bare monoclinic HfO2(-111), ordered monolayer of the amine C10H6F17N (R-NH2 → RNH2*, R = 1H,1H,2H,2H-perfluorodecyl), 3.44 molecules per nm², 3 per cell | rev-vdW-DF2 | number of gauche defects in the chains 3 per cell | mean molecule–substrate bond count 1 per molecule | average N–Hf bond length (molecule–surface) 2.39 angstrom
magnesium monoxide, Ni_Mg defect, defect charge +2, carrier-phonon scattering not included | PBEsol (partly with r2SCAN force constants) + T-matrix and Boltzmann transport (remark: the same calculation in r2SCAN missed its lab check on dopants that give free carriers; the defect's scattering is probably a little low) | concentration of defects at which the phonon thermal conductivity at 300 K falls by 10% 4.2e+19 per cm³ | concentration of defects at which the phonon thermal conductivity at 300 K falls by 50% 7.3e+20 per cm³
zinc monoxide, Li_Zn defect, in the q = -1 charge state | r2SCAN + T-matrix (remark: not checked against measurements; the defect's scattering is probably a little low; a weak resonance can come from the cell's size) | phonon frequency at the scattering resonance 5.5 THz
gaseous MoBr2, name: molybdenum dibromide | PBE0-D3(BJ)//ωB97X-D3(BJ) (remark: not checked against measurements) | vertical IE 8.57 eV | AIE 8.42 eV | E(neutral) − E(anion) with both at the neutral equilibrium geometry 1.94 eV | EA (adiabatic) 2.59 eV | VDE (anion) 2.86 eV
gas-phase dissociative ionization e⁻ + InMe(NH2)2 → InMe(NH2) + NH2⁺ + 2 e⁻ | CCSD(T)//ωB97X-D3(BJ) (remark: not checked against measurements) | 0 K thermochemical threshold energy 14.31 eV
HfSb [P2_13, no. 198], DFT-r2SCAN optimised crystal structure | LAK + Boltzmann transport with a constant mean free path (remark: the same calculation in r2SCAN missed its lab check; the mean Hall coefficient's sign depends on the scattering that is assumed) | weak-field ordinary Hall coefficient at 295 K 0.987 ×10⁻¹⁰ m³/C
hexagonal wurtzite GaN with a cation-site Be fraction of 4.17% and an anion-site O fraction of 4.17%, zero stress, one Ga46Be2N46O2 special quasirandom structure (SQS) | PBEsol (remark: not checked against measurements) | open-circuit LA velocity along c, v_L^D 7.99 km/s
bare RuAl(110), surface Ru atom (bonded to 6 Al and 4 Ru, and to C and S of the adsorbate; 0.2 Å above the adsorbate-free surface's top heavy atom) beside reacted thiophene (rearranged), coverage 1.00 per nm² | PBEsol ΔSCF on r2SCAN+rVV10 geometries (remark: its lab check passed, but had no case like this; other products may be lower) | ruthenium 3d5/2 core-electron binding energy shift (ΔCEBE) from the same level in the substrate 0.60 eV
Li-P co-doped wurtzite GaN with 12.5% Li and 12.5% P on the cation sites, zero stress, one Ga36Li6P6N48 special quasirandom structure (SQS) | r2SCAN (remark: not checked against measurements) | static dielectric constant perpendicular to c at fixed strain 10.69 | low-frequency dielectric constant for E ∥ c, clamped cell 13.01
melt-quenched amorphous InGaZnO4 (quench rate 270 K/ps), O atom (neighbours Ga at 1.91 Å (which has 5 O), Ga at 1.91 Å (5 O), In at 2.20 Å (5 O); 3.59 Å from the defect) at an O vacancy holding one H (charge -1; as H on metal; the missing O was bonded to 2 In and 1 Ga; nearest metals Zn at 1.5 Å, In at 1.9 Å, Zn at 2.1 Å, Zn at 2.6 Å and Ga at 3.0 Å) | HSE06 ΔSCF on r2SCAN geometries (remark: not checked against measurements; a learned potential made the glass; metals trap two of the electrons, and in HSE06 such forms are almost never as stable as charge +1; includes a lasting rearrangement of the glass; without the cell's charged background, about 0.2 eV higher per unit of positive charge) | O 1s core-level binding energy shift relative to the O average in the defect-free film -0.23 eV
hydroxylated α-cristobalite SiO2(101) (single silanols, 4.9 OH/nm²), C atom (bonded to 2 H, and to O and Si of the surface) of intact adsorbed CH2, adsorbed at a surface density of 0.61 × 10¹⁴ per cm² | r2SCAN on r2SCAN+rVV10 geometries (remark: at best metastable, as a reacted form is lower) | Bader atomic charge q(C) in the electronic ground state -0.25 e | Bader charge of C with the core hole (hole charge included) -0.78 e | gain in QTAIM electron population of the adsorbate due to the core hole (exaggerates the charge transfer) 0.62
Si(001)-(2×1) with all other surface sites capped by Cl, reaction Si4H10(g) → Si2H5* + Si2H5* (dissociative adsorption) at the two atoms of one dimer (bare Si and bare Si), surface cell area 2.36 nm² | transition-state theory on RPBE//r2SCAN+rVV10 (remark: r2SCAN+rVV10 missed its lab check on barriers; a lower path may exist) | log10 of the reaction rate per free site in s⁻¹ from the gas at 1 Torr and 400 °C -8.4 | log10 of the reaction rate per free site in s⁻¹ from the gas at 1 Torr and 600 °C -6.5 | log10 of the reaction rate per free site in s⁻¹ from the gas at 1 Torr and 800 °C -5.3 | log10 of the reaction rate per free site in s⁻¹ from the gas at 1 Torr and 1000 °C -4.4
gaseous Mo(CH3)I3 | ωB97X-D3(BJ) | dipole moment 1.53 D
amorphous indium zinc oxide with an atomic In:Zn ratio of 5:1, In atom (bonded to 5 O at 2.07 to 2.28 Å), defect-free, melt-quenched sample 2 | r2SCAN (remark: such values missed their lab check, which had only other elements; a learned potential made the glass) | quadrupole coupling constant C_Q of ¹¹⁵In 88 MHz | quadrupolar asymmetry 0.56
aqueous species Sn(HPO4)(OH)4(H2O)²⁻, octahedral, singlet, ligand bound by 1 phosphoryl O, protonated at phosphoryl O; ligand, in any protonation state: phosphate | B3LYP-D4/C-PCM with 12 explicit outer waters | avg. d(Sn–O_phosphoryl) 2.135 angstrom | ⟨r(Sn–O_OH)⟩ 2.058 angstrom | average tin–water bond length 2.216 angstrom | number of solute–H···OH₂ hydrogen bonds to the outer waters 2 | no. of H-bonds accepted from outer H₂O 10
the gas-phase dissociative ionization e⁻ + Sn(allyl)Me3 → Sn(allyl)Me2 + CH3⁺ + 2 e⁻ | B2GP-PLYP-D3(BJ)//ωB97X-D3(BJ) (remark: not checked against measurements) | 0 K thermochemical threshold energy 12.65 eV
oxygen vacancy in amorphous In–Ga–O (In:Ga = 2:1) | r2SCAN (remark: a learned potential made the glass; not checked against measurements; the RPA puts such levels lower in energy; some of its traps are shallow in r2SCAN, and may ionise in a larger cell) | σ over samples of E(+2/0), each charge state at its most stable site 0.09 eV
SrTiO3 (perovskite, 8 f.u.) with 1 Ga-for-Ti and 1 Nb-for-Ti substitutions, lowest-energy config. found, stress = 0, SG P1, pseudocubic a ≤ b ≤ c | LDA (remark: not checked against measurements) | unit-cell dimension a 3.854 angstrom | unit-cell dimension b 3.854 angstrom | unit-cell dimension c 3.889 angstrom | volume per f.u. 57.76 Å^3 | average cation–anion–cation bond angle between linked octahedra 170.6 deg
clean (111) surface of copper, reaction Ru(EtCp)2 → C14H17Ru* + H* (by C-H scission; Ru(EtCp)2 = bis(ethylcyclopentadienyl)ruthenium) at a full inhibitor layer of iodoethane (bound by EtI → C2H5* + I*; 2.7 per nm²), less one molecule per cell,, 1.48 nm² surface unit cell | r2SCAN+rVV10 (remark: not checked against measurements; an unconfirmed saddle) | E_TS relative to the separated reactants -0.02 eV | activation energy E_a referenced to the adsorbed state 1.10 eV | transition-state energy difference between the inhibited and uninhibited surfaces (inhibited − uninhibited, each at its best site) 0.02 eV
gas-phase dissociative electron attachment e⁻ + Si(OH)3(OMe) → Si(OH)3⁻ + OCH3 | B2GP-PLYP-D3(BJ)//ωB97X-D3(BJ) (remark: not checked against measurements) | 0 K thermochemical threshold energy 4.05 eV
α-AlF3(01-12) at its fivefold-coordinated site, reaction Al* + 3 F* + 3 Sn(acac)2(g) → Al vacancy + Al(acac)3(g) + 3 SnF(acac)(g) at a top Al atom (originally bonded to 5 F), surface unit cell of 1.92 nm² | HSE06-D3(BJ)//r2SCAN+rVV10 (remark: r2SCAN+rVV10 missed its lab check on which materials etch) | total reaction energy per atom removed 3.37 eV
rhenium at the coincidence-lattice interface of molybdenum (110) with the aluminum-terminated (0001) face of α-phase Al2O3, on the most open Mo position, 1 solute per 0.77 nm², 11:4 surface-cell ratio, 7.1° in-plane rotation, Al2O3 under 2.4% and -3.9% strain | r2SCAN (remark: not checked against measurements; an idealized interface, with no sites tried inside the Al2O3; the cell's two interfaces act on each other across the thin layer) | segregation energy relative to a substitutional site in bulk Mo (negative = favorable segregation) -0.11 eV
a-InGaZnO (In:Ga:Zn = 1:3:2), Ga atom (neighbours O at 1.81, 1.82 and 1.87 Å; H at 1.65 Å; nearest metal Ga at 2.81 Å; 1.65 Å from the defect) at an O vacancy holding one H (charge +1; as H on metal; the missing O was bonded to 3 Ga; nearest metals Ga at 1.7 Å, Ga at 2.0 Å, Ga at 2.2 Å, Ga at 3.5 Å and Ga at 3.5 Å) | HSE06 ΔSCF on r2SCAN geometries (remark: not checked against measurements; a learned potential made the glass; without the cell's charged background, about 0.2 eV higher per unit of positive charge) | Ga 2p core-level binding energy shift relative to the Ga average in the defect-free film 0.25 eV
a-InGaZnO (In:Ga:Zn = 1:1:2), O atom (bonded to 2 In and 2 Zn; 2.60 Å from the defect) at an O vacancy holding one H (charge +1; as H on metal; the missing O was bonded to 2 Ga and 1 Zn; nearest metals Ga at 1.7 Å, Ga at 1.9 Å, Zn at 2.0 Å, In at 3.2 Å and Zn at 3.4 Å) | LAK on r2SCAN geometries (remark: such values missed their lab check; a learned potential made the glass) | C_Q (e²qQ/h) of ¹⁷O 1.72 MHz
Zn-Hf co-doped wurtzite AlN with 8.33% Zn and 8.33% Hf on the cation sites, single-domain (0001) epitaxial film, -1% biaxial strain, alloy modeled by one Al40Zn4Hf4N48 SQS | PBEsol (remark: the same calculation in r2SCAN+rVV10 missed its lab check) | d33,eff of a clamped film along the film normal 5.13 pm/V
anatase TiO2 supercell of 16 formula units with 1 Be and 2 Ta substituting for Ti, lowest-energy config. found, stress σ = 0 | LDA (remark: the same calculation in r2SCAN+rVV10 missed its lab check; the rutile cell is partly reconstructed; the rutile cell can't hold a distortion that may lower it; these methods wrongly put other TiO2 phases below rutile) | relative energy (rutile = 0) 11.7 meV per formula unit
gaseous Mo(NtBu)2(OH)2, name: bis(tert-butylimido)dihydroxomolybdenum | ωB97M-V//ωB97X-D3(BJ) | weight of N-centered 2p orbitals in the vertical-ionization hole orbital 70 % | weight of C-centered 2p orbitals in the vertical-ionization hole orbital 11 % | weight of Mo-centered 4d orbitals in the vertical-ionization hole orbital 6 % | weight of O-centered 2p orbitals in the vertical-ionization hole orbital 5 % | RMS radius of the orbital vacated by vertical ionization 2.1 angstrom
bare C54-TiSi2(001), reaction HfCl4 → HfCl4* (between the inhibitors) at a full inhibitor layer of bis(dimethylamino)dimethylsilane (bound by SiMe2(NMe2)2 → SiC4H12N* + C2H6N*; 1.3 per nm²), 1.57 nm² cell, gas at 10 Pa | transition-state theory on optB88-vdW//r2SCAN+rVV10 (remark: not checked against measurements; from a constrained structure, not a true saddle; the slab has a lower form; the top may be a constrained point on the way into the layer; with estimated vibrations) | log10 k_fwd (k_fwd in s⁻¹, adsorbed reactant) at 250 °C 11.6
Ni_3 on clean W-terminated WC(0001), energetically best arrangement flat on the substrate | r2SCAN+rVV10 | shortest Ni-Ni bond length in the cluster 2.58 angstrom | nearest-neighbor distance to a surface W atom 2.40 angstrom | total Bader charge of the cluster -1.07 e | μ_spin(cluster), Hirshfeld 0.0 μB | adhesion energy from a single-point free-cluster reference at the supported geometry (positive if bound) 10.36 eV
atomic fluorine overlayer on the ruthenium (0001) surface, 1.02 nm² surface supercell | rev-vdW-DF2 | eΦ at an adsorbate coverage of 7.9 per nm² 7.07 eV | layer-averaged Bader charge of the adsorbates at a surface density of 7.9 nm⁻² -0.57 e | eΦ at an adsorbate coverage of 9.8 per nm² 7.27 eV | layer-averaged Bader charge of the adsorbates at a surface density of 9.8 nm⁻² -0.57 e | eΦ at an adsorbate coverage of 11.8 per nm² 7.50 eV | layer-averaged Bader charge of the adsorbates at a surface density of 11.8 nm⁻² -0.56 e
a-InGaZnO (In:Ga:Zn = 1:2:1), O vacancy (charge +1; the missing O was bonded to 3 Ga; nearest metals Ga at 1.7 Å, Ga at 1.9 Å, Ga at 2.6 Å, Ga at 3.4 Å and Zn at 3.4 Å) | r2SCAN (remark: not checked against measurements; a learned potential made the glass; this form is never the stable one in HSE06) | standard deviation σ of the entire In, Ga and H hyperfine pattern in ESR 61.1 mT | rms width of the whole ESR spectrum from In, Ga and H hyperfine coupling with the dominant nucleus omitted 39.5 mT | participation ratio (PR) of the spin density as a fraction of a roughly 170-atom cell 0.048
gas-phase silylation Pt(CH3)2(cod) + SiH4 → Pt(SiH3)(CH3)(cod) + CH4, cod: 1,5-cyclooctadiene | PW6B95-D3(BJ)//ωB97X-D3(BJ) (remark: not checked against measurements) | enthalpy change at 298 K from the separated reactants to the singlet activated complex of step 2 of 2 78.9 kJ/mol